{"compound": "ZrHfC2", "space_group": "R-3m, no. 166", "method": "DFT-r2SCAN", "colour CIELAB (L*)": 72, "colour CIELAB (a*)": 1, "colour CIELAB (b*)": 5, "colour CIELAB (C*)": 5}
{"compound": "Ir3RuNb4", "space_group": "Pmmm, no. 47", "method": "DFT-r2SCAN", "colour CIELAB (L*)": 81, "colour CIELAB (a*)": -2, "colour CIELAB (b*)": -3, "colour CIELAB (C*)": 4}
{"compound": "Mn2CoSr3O9", "space_group": "C2/m, no. 12", "method": "r2SCAN+U", "colour CIELAB (L*)": 67, "colour CIELAB (a*)": -4, "colour CIELAB (b*)": 10, "colour CIELAB (C*)": 11}
{"compound": "FeHf", "space_group": "Pm-3m, no. 221", "method": "DFT-r2SCAN", "colour CIELAB (L*)": 74, "colour CIELAB (a*)": 4, "colour CIELAB (b*)": -3, "colour CIELAB (C*)": 5}
{"compound": "Ba3Pt4In2Ga2", "space_group": "P-3m1", "method": "DFT-r2SCAN", "colour CIELAB (L*)": 81, "colour CIELAB (a*)": -8, "colour CIELAB (b*)": 15, "colour CIELAB (C*)": 17}
{"compound": "Mg2In3Ga2", "space_group": "P-1", "method": "DFT-r2SCAN", "colour CIELAB (L*)": 91, "colour CIELAB (a*)": 0.00, "colour CIELAB (b*)": -1, "colour CIELAB (C*)": 1}
{"compound": "Y3MgAg2", "space_group": "P4/mmm", "method": "DFT-r2SCAN", "colour CIELAB (L*)": 76, "colour CIELAB (a*)": 0.00, "colour CIELAB (b*)": 5, "colour CIELAB (C*)": 5}
{"compound": "Ca2Ag3ZnAl4", "space_group": "P-4m2", "method": "DFT-r2SCAN", "colour CIELAB (L*)": 85, "colour CIELAB (a*)": -6, "colour CIELAB (b*)": 12, "colour CIELAB (C*)": 13}
{"compound": "Hf2CS", "space_group": "R3m", "method": "DFT-r2SCAN", "colour CIELAB (L*)": 71, "colour CIELAB (a*)": 2, "colour CIELAB (b*)": 8, "colour CIELAB (C*)": 8}
{"compound": "In2Pd8As", "space_group": "Immm, no. 71", "method": "DFT-r2SCAN", "colour CIELAB (L*)": 81, "colour CIELAB (a*)": 1, "colour CIELAB (b*)": 5, "colour CIELAB (C*)": 5}
{"compound": "ZnAg2Zr3", "space_group": "P4/mmm, no. 123", "method": "DFT-r2SCAN", "colour CIELAB (L*)": 78, "colour CIELAB (a*)": 2, "colour CIELAB (b*)": 7, "colour CIELAB (C*)": 7}
{"compound": "Sn2Rh2Ba", "space_group": "I4/mmm, no. 139", "method": "DFT-r2SCAN", "colour CIELAB (L*)": 76, "colour CIELAB (a*)": 0.00, "colour CIELAB (b*)": 2, "colour CIELAB (C*)": 2}